{"formula": "monoclinic (P21/c) ZrO2 with Sc on 6.25% of the cation sites, compensating vacancies on 1.56% of the O sites and uncompensated vacancies on 3.12% of the O sites", "case": "stress-free, one quasi-random Zr30Sc2O61 cell", "xc": "r2SCAN+rVV10", "mean Sc charge state from Bader partitioning, positive for electron loss [e]": 2.11, "mean Zr charge state from Bader partitioning, positive for electron loss [e]": 2.60, "mean O charge state from Bader partitioning, positive for electron loss [e]": -1.35}
{"formula": "wurtzite AlN alloyed with Sc at 25% of cation sites, with Sc filling contiguous (0001) planes in turn", "case": "Al₃₆Sc₁₂N₄₈ supercell, zero stress", "xc": "r2SCAN+rVV10", "mean Sc charge state from Bader partitioning, positive for electron loss [e]": 1.83, "mean Al charge state from Bader partitioning, positive for electron loss [e]": 2.49, "mean N charge state from Bader partitioning, positive for electron loss [e]": -2.33}
{"formula": "scandium-doped tetragonal ZrO₂ (space group P42/nmc) with Sc on 12.5% of its cation sites and compensating vacancies on 3.12% of its O sites", "case": "zero pressure, one Zr₂₈Sc₄O₆₂ SQS", "xc": "r2SCAN+rVV10", "mean Sc charge state from Bader partitioning, positive for electron loss [e]": 2.12, "mean Zr charge state from Bader partitioning, positive for electron loss [e]": 2.69, "mean O charge state from Bader partitioning, positive for electron loss [e]": -1.35}
{"formula": "antipolar Pbca phase of ZrO₂ with Sc and Nb substituted on 12.5% and 12.5% of the cation sites, respectively", "case": "zero pressure, one Zr₂₄Sc₄Nb₄O₆₄ SQS", "xc": "r2SCAN+rVV10", "mean Sc charge state from Bader partitioning, positive for electron loss [e]": 2.13, "mean Zr charge state from Bader partitioning, positive for electron loss [e]": 2.69, "mean Nb charge state from Bader partitioning, positive for electron loss [e]": 2.88, "mean O charge state from Bader partitioning, positive for electron loss [e]": -1.32}
{"formula": "antipolar orthorhombic (Pbca) Hf₀.₅Zr₀.₅O₂ with Sc on 6.25% of cation sites, compensating vacancies on 1.56% and uncompensated vacancies on 3.12% of O sites", "case": "zero pressure, one Hf₁₅Zr₁₅Sc₂O₆₁ SQS", "xc": "r2SCAN+rVV10", "mean Sc charge state from Bader partitioning, positive for electron loss [e]": 2.08, "mean Hf charge state from Bader partitioning, positive for electron loss [e]": 2.67, "mean Zr charge state from Bader partitioning, positive for electron loss [e]": 2.58, "mean O charge state from Bader partitioning, positive for electron loss [e]": -1.36}
{"formula": "scandium-doped tetragonal ZrO₂ (space group P42/nmc) with Sc on 6.25% of its cation sites and compensating vacancies on 1.56% of its O sites", "case": "in-plane lattice fixed to the polar phase's (111) plane at -3% biaxial strain, most stable orientation of this phase, one Zr₃₀Sc₂O₆₃ special quasirandom structure", "xc": "r2SCAN+rVV10", "remark": "the tetragonal cell is distorted, and is tetragonal only on average", "mean Sc charge state from Bader partitioning, positive for electron loss [e]": 2.12, "mean Zr charge state from Bader partitioning, positive for electron loss [e]": 2.68, "mean O charge state from Bader partitioning, positive for electron loss [e]": -1.35}
{"formula": "HfO₂ with the monoclinic P21/c structure, Sc acceptors on 6.25% of the cation sublattice, O-site vacancies (1.56%) providing charge compensation", "case": "in-plane lattice fixed to the polar phase's (111) plane at 0% biaxial strain, most stable orientation of this phase, one Hf₃₀Sc₂O₆₃ special quasirandom structure", "xc": "r2SCAN+rVV10", "remark": "the monoclinic phase is strongly distorted", "mean Sc charge state from Bader partitioning, positive for electron loss [e]": 2.12, "mean Hf charge state from Bader partitioning, positive for electron loss [e]": 2.73, "mean O charge state from Bader partitioning, positive for electron loss [e]": -1.37}
{"formula": "scandium-doped tetragonal Hf₀.₅Zr₀.₅O₂ (space group P42/nmc) with Sc on 6.25% of its cation sites and compensating vacancies on 1.56% of its O sites", "case": "in-plane lattice fixed to the polar phase's (001) plane at -3% biaxial strain, most stable orientation of this phase, one Hf₁₅Zr₁₅Sc₂O₆₃ special quasirandom structure", "xc": "r2SCAN+rVV10", "mean Sc charge state from Bader partitioning, positive for electron loss [e]": 2.12, "mean Hf charge state from Bader partitioning, positive for electron loss [e]": 2.73, "mean Zr charge state from Bader partitioning, positive for electron loss [e]": 2.69, "mean O charge state from Bader partitioning, positive for electron loss [e]": -1.36}
{"formula": "monoclinic (P21/c) HfO2 with Sc on 6.25% of the cation sites and compensating vacancies on 1.56% of the O sites", "case": "stress-free, one quasi-random Hf30Sc2O63 cell", "xc": "r2SCAN+rVV10", "mean Sc charge state from Bader partitioning, positive for electron loss [e]": 2.11, "mean Hf charge state from Bader partitioning, positive for electron loss [e]": 2.72, "mean O charge state from Bader partitioning, positive for electron loss [e]": -1.36}
{"formula": "polar Pca2₁ phase of ZrO₂ with 12.5 cat.% Sc and F on 6.25% of anion sites", "case": "zero pressure, one Zr₂₈Sc₄O₆₀F₄ SQS", "xc": "r2SCAN+rVV10", "mean Sc charge state from Bader partitioning, positive for electron loss [e]": 2.14, "mean Zr charge state from Bader partitioning, positive for electron loss [e]": 2.69, "mean O charge state from Bader partitioning, positive for electron loss [e]": -1.34, "mean F charge state from Bader partitioning, positive for electron loss [e]": -0.82}